{"formula": "Ag3Cr(NH3)6(CN)6·2H2O", "sg": "P-1", "xc": "r²SCAN+rVV10", "stiffness coefficient c44 [GPa]": 9.8, "stiffness coefficient c55 [GPa]": 4.9, "stiffness coefficient c66 [GPa]": 9.8, "stiffness coefficient c14 [GPa]": -1.1, "stiffness coefficient c15 [GPa]": -0.5, "stiffness coefficient c16 [GPa]": -2.2}
{"formula": "C12H26S2", "sg": "P-1", "xc": "r²SCAN+rVV10", "stiffness coefficient c44 [GPa]": 16.4, "stiffness coefficient c55 [GPa]": 12.1, "stiffness coefficient c66 [GPa]": 4.8, "stiffness coefficient c14 [GPa]": 2.5, "stiffness coefficient c15 [GPa]": -0.6, "stiffness coefficient c16 [GPa]": -1.2}
{"formula": "Sr2Pt3O8", "sg": "R-3m", "xc": "r²SCAN", "stiffness coefficient c11 [GPa]": 227, "stiffness coefficient c12 [GPa]": 115, "stiffness coefficient c13 [GPa]": 85.0, "stiffness coefficient c33 [GPa]": 152, "stiffness coefficient c44 [GPa]": 29.2, "stiffness coefficient c14 [GPa]": -10.2}
{"formula": "Y2AgZn2", "sg": "C2/m", "xc": "r²SCAN", "stiffness coefficient c11 [GPa]": 94.5, "stiffness coefficient c12 [GPa]": 59.4, "stiffness coefficient c13 [GPa]": 52.3, "stiffness coefficient c22 [GPa]": 116, "stiffness coefficient c23 [GPa]": 49.8, "stiffness coefficient c33 [GPa]": 105}
{"formula": "TaSn", "sg": "P2_13", "xc": "r²SCAN", "stiffness coefficient c11 [GPa]": 237, "stiffness coefficient c12 [GPa]": 113, "stiffness coefficient c44 [GPa]": 39.4}
{"formula": "InGa2N3", "sg": "Cmc2_1", "xc": "r²SCAN", "stiffness coefficient c11 [GPa]": 309, "stiffness coefficient c12 [GPa]": 127, "stiffness coefficient c13 [GPa]": 98.0, "stiffness coefficient c22 [GPa]": 308, "stiffness coefficient c23 [GPa]": 97.7, "stiffness coefficient c33 [GPa]": 324}
{"formula": "C8H14O8", "sg": "P-1", "xc": "r²SCAN+rVV10", "stiffness coefficient c11 [GPa]": 37.5, "stiffness coefficient c12 [GPa]": 12.4, "stiffness coefficient c13 [GPa]": 7.6, "stiffness coefficient c22 [GPa]": 37.4, "stiffness coefficient c23 [GPa]": 11.7, "stiffness coefficient c33 [GPa]": 25.6}
{"formula": "YAg(SO4)2", "sg": "P2_1/m", "xc": "r²SCAN", "stiffness coefficient c44 [GPa]": 10.4, "stiffness coefficient c55 [GPa]": 18.9, "stiffness coefficient c66 [GPa]": 9.4, "stiffness coefficient c15 [GPa]": -0.7, "stiffness coefficient c25 [GPa]": 9.2, "stiffness coefficient c35 [GPa]": 8.3}
{"formula": "Sr4NiZn3", "sg": "Pmm2", "xc": "r²SCAN", "stiffness coefficient c44 [GPa]": 18.4, "stiffness coefficient c55 [GPa]": 15.7, "stiffness coefficient c66 [GPa]": 14.4}
{"formula": "BaCaVF7", "sg": "P2_1/c", "xc": "r²SCAN+U", "stiffness coefficient c44 [GPa]": 28.6, "stiffness coefficient c55 [GPa]": 22.6, "stiffness coefficient c66 [GPa]": 30.9, "stiffness coefficient c15 [GPa]": 5.1, "stiffness coefficient c25 [GPa]": -8.1, "stiffness coefficient c35 [GPa]": 3.5}
{"formula": "CdP4O11", "sg": "P-1", "xc": "r²SCAN", "stiffness coefficient c11 [GPa]": 70.0, "stiffness coefficient c12 [GPa]": 7.1, "stiffness coefficient c13 [GPa]": 11.0, "stiffness coefficient c22 [GPa]": 72.3, "stiffness coefficient c23 [GPa]": 14.7, "stiffness coefficient c33 [GPa]": 59.7}
{"formula": "NaNd3GeS7", "sg": "P6_3", "xc": "r²SCAN", "stiffness coefficient c11 [GPa]": 112, "stiffness coefficient c12 [GPa]": 37.4, "stiffness coefficient c13 [GPa]": 52.2, "stiffness coefficient c33 [GPa]": 97.8, "stiffness coefficient c44 [GPa]": 42.2}
{"formula": "La3VO6", "sg": "Cmc21", "xc": "r²SCAN+U", "stiffness coefficient c11 [GPa]": 186, "stiffness coefficient c12 [GPa]": 71.3, "stiffness coefficient c13 [GPa]": 88.2, "stiffness coefficient c22 [GPa]": 182, "stiffness coefficient c23 [GPa]": 86.1, "stiffness coefficient c33 [GPa]": 234}
{"formula": "Na2SnGe2O6(OH)2", "sg": "P-1", "xc": "r²SCAN", "stiffness coefficient c11 [GPa]": 107, "stiffness coefficient c12 [GPa]": 38.3, "stiffness coefficient c13 [GPa]": 34.2, "stiffness coefficient c22 [GPa]": 133, "stiffness coefficient c23 [GPa]": 37.9, "stiffness coefficient c33 [GPa]": 118}
{"formula": "Sc6As2TeSe3", "sg": "C2/m", "xc": "r²SCAN", "stiffness coefficient c44 [GPa]": 75.0, "stiffness coefficient c55 [GPa]": 44.1, "stiffness coefficient c66 [GPa]": 40.1, "stiffness coefficient c15 [GPa]": 14.2, "stiffness coefficient c25 [GPa]": -8.7, "stiffness coefficient c35 [GPa]": -5.1}
{"formula": "PbC2O4", "sg": "P-1", "xc": "r²SCAN+rVV10", "stiffness coefficient c45 [GPa]": -0.7, "stiffness coefficient c46 [GPa]": -4.4, "stiffness coefficient c56 [GPa]": -7.8}
{"formula": "TaVCr", "sg": "Imma", "xc": "r²SCAN", "stiffness coefficient c11 [GPa]": 392, "stiffness coefficient c12 [GPa]": 160, "stiffness coefficient c13 [GPa]": 169, "stiffness coefficient c22 [GPa]": 352, "stiffness coefficient c23 [GPa]": 178, "stiffness coefficient c33 [GPa]": 361}
{"formula": "HgC4N2H4Br2", "sg": "Imma", "xc": "r²SCAN+rVV10", "stiffness coefficient c11 [GPa]": 49.3, "stiffness coefficient c12 [GPa]": 10.7, "stiffness coefficient c13 [GPa]": 10.1, "stiffness coefficient c22 [GPa]": 23.5, "stiffness coefficient c23 [GPa]": 9.0, "stiffness coefficient c33 [GPa]": 28.7}
{"formula": "CrTa2O5N", "sg": "P1", "xc": "r²SCAN+U", "stiffness coefficient c45 [GPa]": -1.0, "stiffness coefficient c46 [GPa]": 0.2, "stiffness coefficient c56 [GPa]": -1.0}
{"formula": "La5Zn2Sn5", "sg": "C2/m", "xc": "r²SCAN", "stiffness coefficient c11 [GPa]": 114, "stiffness coefficient c12 [GPa]": 38.0, "stiffness coefficient c13 [GPa]": 27.6, "stiffness coefficient c22 [GPa]": 106, "stiffness coefficient c23 [GPa]": 42.1, "stiffness coefficient c33 [GPa]": 73.8}
{"formula": "YFeGe2O7", "sg": "C2/m", "xc": "r²SCAN+U", "stiffness coefficient c11 [GPa]": 253, "stiffness coefficient c12 [GPa]": 112, "stiffness coefficient c13 [GPa]": 95.4, "stiffness coefficient c22 [GPa]": 140, "stiffness coefficient c23 [GPa]": 69.7, "stiffness coefficient c33 [GPa]": 196}
{"formula": "AuSbS2", "sg": "C2/c", "xc": "r²SCAN+rVV10", "stiffness coefficient c46 [GPa]": -9.2}
{"formula": "CaIr2Ga3", "sg": "Cmcm", "xc": "r²SCAN", "stiffness coefficient c44 [GPa]": 58.7, "stiffness coefficient c55 [GPa]": 42.1, "stiffness coefficient c66 [GPa]": 29.9}
{"formula": "C13H11FO4", "sg": "P-1", "xc": "r²SCAN+rVV10", "stiffness coefficient c24 [GPa]": 5.6, "stiffness coefficient c25 [GPa]": -2.1, "stiffness coefficient c26 [GPa]": -11.0, "stiffness coefficient c34 [GPa]": 2.2, "stiffness coefficient c35 [GPa]": 1.9, "stiffness coefficient c36 [GPa]": 2.3}